monoclinic Cu2CaSiSSe3 (Cm, no. 8)
functional: DFT-LDA
remark: doubtful: it includes the strain energy of another functional's geometry
formation energy: -0.74 eV/atom